DFT results

Task: estimate the ωB97M-V/C-PCM//B3LYP-D4 result for the cleavage of the Si–O bond by HCl in water for the Si(OSiH3)2F-OSiH3 cluster model of SiO2 (3 further explicit waters, etchant at 1 mol/L, its parts already together, an alternative to the lowest path found, direct path with no adduct) (remark: this method missed its lab check).
Answer: activation free energy at 25 °C (largest rise from the reactants or any earlier minimum) 90.9 kJ/mol

Task: estimate the ωB97M-V//ωB97X-D3(BJ) result for gas-phase dissociative attachment (e + TaCl2(OH) → OH + TaCl2⁻) (remark: not checked against measurements; a ground state's spin is unsure; spin-contaminated).
Answer: 0 K thermochemical limit for the reaction 3.86 eV

Task: estimate the transition-state theory on r2SCAN+rVV10 result for the reaction Si2H6(g) → SiH3* + SiH3* (dissociative adsorption) at the two atoms of one dimer (bare Ge and bare Ge) on otherwise hydrogen-terminated Ge(001) 2x1 surface (2.56 nm² cell) (remark: this method missed its lab check on barriers).
Answer: log10 r (r in s⁻¹ per free site), from the gas phase at 1 Torr and 300 °C 1.6, log10 r (r in s⁻¹ per free site), from the gas phase at 1 Torr and 400 °C 1.6, log10 r (r in s⁻¹ per free site), from the gas phase at 1 Torr and 500 °C 1.6, common logarithm of the rate constant in s⁻¹ for the adsorbed reactant to cross the barrier at 300 °C 8.7, common logarithm of the rate constant in s⁻¹ for the adsorbed reactant to cross the barrier at 400 °C 9.1 and common logarithm of the rate constant in s⁻¹ for the adsorbed reactant to cross the barrier at 500 °C 9.5

Task: estimate the ωB97M-V//r2SCAN+rVV10 result for hexafluoroacetylacetone (enol) adsorbed on hydroxylated wurtzite ZnO(10-10), with 3.0 terminal OH, 3.0 bridging OH and 3.0 H2O per nm² (coverage 0.75 per nm², intact) (remark: not checked against measurements; at best metastable, as a reacted form is lower in r2SCAN+rVV10).
Answer: Ead (negative values indicate attraction to the surface) -0.72 eV

Task: estimate the r2SCAN+rVV10 result for AsEt3 adsorbed on hydroxylated α-Al2O3(0001), with 15.3 bridging OH per nm² (coverage 0.73 per nm², intact).
Answer: net QTAIM charge of the adsorbate 0.04 e and adsorbate-induced shift of the vacuum level -0.21 eV

Q: What does binary-encounter-Bethe (BEB) theory on Hartree-Fock orbitals with an ωB97M-V threshold give for gaseous WO2(NMe2) (name: (dimethylamido)dioxotungsten) (remark: not checked against measurements; Hartree-Fock's electronic state may differ from DFT's)?
A: The total electron impact ionisation cross-section at 70 eV is 13.4 Å², the total electron impact ionisation cross-section at 100 eV is 13.5 Å², the total electron impact ionisation cross-section at 200 eV is 11.2 Å², the total electron impact ionisation cross-section at 500 eV is 6.86 Å² and the total electron impact ionisation cross-section at 1000 eV is 4.23 Å².

Task: estimate the r2SCAN with HSE06 band edges + a polaron self-interaction correction result for the In_Zr defect in polar orthorhombic zirconium(IV) oxide (remark: a charge may not be stable; the host's gap may be too narrow; the carriers probably lie mostly on the host's atoms; this method missed its lab check).
Answer: (+/0) defect level above the top of the valence band 0.70 eV, (+/0) defect level below the bottom of the conduction band 4.80 eV, (0/-) defect level above the top of the valence band 0.80 eV and (0/-) defect level below the bottom of the conduction band 4.70 eV

Q: What does transition-state theory on rev-vdW-DF2//r2SCAN+rVV10 give for the reaction Hf(NMe2)4 → HfC8H24N4(H)* (in which the surface's O-H bond parts, with what it took from the surface in brackets; Hf(NMe2)4 = tetrakis(dimethylamido)hafnium) at a full inhibitor layer of ethanol (bound by EtOH + OH* → C2H5O* + H2O; 5.9 per nm²) on non-crystalline HfO2 with 6.7 surface OH groups per square nanometer (1.19 nm² cell, gas at 10 Pa) (remark: not checked against measurements; a product has no bond to the surface, and might desorb; one patch of a glass that a learned potential made; the product can fall back, so it assumes a further step that takes 1 s; with estimated vibrations)?
A: The log10 of the net rate per site in s⁻¹ at 150 °C, for this reaction in the absence of competing ones is -36.6, the log10 of the net rate per site in s⁻¹ at 250 °C, for this reaction in the absence of competing ones is -33.6 and the log10 of the net rate per site in s⁻¹ at 350 °C, for this reaction in the absence of competing ones is -31.5.

Q: What does scalar-relativistic r2SCAN give for a two-atom system of uncharged N and S in free space (lowest electronic state found, classical scattering by the repulsive part of the potential, S striking N at rest, by laboratory energy) (remark: not checked against measurements)?
A: The −(1/N)(dE/dx)_n at E = 329 eV is 279 eV Å², the −(1/N)(dE/dx)_n at E = 987 eV is 457 eV Å², the −(1/N)(dE/dx)_n at E = 3289 eV is 621 eV Å² and the −(1/N)(dE/dx)_n at E = 9867 eV is 726 eV Å².

Task: estimate the PBEsol on r2SCAN+rVV10 geometries result for TiO2 in the rutile structure with Mg on 1 of the Ti sites and 1 O site left vacant in 8 formula units (lowest arrangement found, (110) film clamped to the lattice of IrO2, space group Cm, the ideal rutile cell's axes a ≤ b) (remark: not checked against measurements; for one orientation of the dopants).
Answer: a-axis Born effective charge averaged over the O atoms -2.80 e, mean Born charge of oxygen in the b direction -2.80 e and mean Z*cc(O) -2.98 e

Task: estimate the B3LYP-D4/C-PCM with no outer waters result for aqueous [CrOF4(OH)]⁻ (octahedral, singlet).
Answer: highest harmonic frequency 3630 cm-1

Task: estimate the transition-state theory on r2SCAN+rVV10 (no better than guessing on published processes) result for the initial uptake of bis(tert-butylimido)bis(dimethylamido)molybdenum after the inhibitor butanethiol (100 Pa; a full layer wherever it stays) on bare TiN(100) versus amorphous SiO2 with 4.1 OH per nm² (precursor at 10 Pa) (remark: this method missed its lab check on sticking probabilities; first steps on ideal surfaces, not a film's selectivity; one patch of a glass that a learned potential made; the slab has a lower form; this approach missed its lab check on selectivity; uptake on SiO2 may be too high; uptake on TiN(100) is rough).
Answer: log₁₀ of the uptake-rate ratio of TiN(100) to SiO2 at 150 °C -74.5, log₁₀ of the uptake-rate ratio of TiN(100) to SiO2 at 250 °C -62.4 and log₁₀ of the uptake-rate ratio of TiN(100) to SiO2 at 350 °C -54.1

Q: What does r2SCAN with HSE06 band edges give for interstitial Mn in beta-Ga2O3 (C2/m) (remark: a lower state may be missing; a further charge may be stable)?
A: The highest thermodynamically stable charge state is 4 e and the minimum stable charge q_min is 0.00 e.

Q: What does HSE06 hybrid DFT give for an Al_Si-O_i pair in diamond cubic elemental silicon (charge 0, spin 1/2, about Cs symmetry, nucleus: Si with 4 Si at 2.36 to 2.37 Å, 3.66 Å from the atom with the most spin, mean of 2 alike) (remark: this charge is never the stable one; probably depends on the cell's size; sensitive to the k-mesh; the isotropic part lacks core polarization)?
A: The A_iso(²⁹Si) is -7.69 MHz and the ²⁹Si anisotropic hyperfine parameter b (with A∥ = a + 2b) is -3.79 MHz.

Task: estimate the r2SCAN-D4//ωB97X-D3(BJ) result for gaseous AsH2(SiH3) (name: (silyl)arsine) (remark: not checked against measurements; the ion is at best metastable).
Answer: adiabatic EA -0.25 eV and vertical photodetachment energy of the anion 0.87 eV

Task: estimate the r2SCAN+rVV10 result for polar o-ZrO2 co-doped on the cation sublattice with Zn (3.12%) and Mo (3.12%) (stress-free, one quasi-random Zr30ZnMoO64 cell, single domain, axis 1 the long one and 3 along the polarization as counted from fluorite) (remark: not checked against measurements).
Answer: C44 82 GPa, C55 81 GPa and C66 112 GPa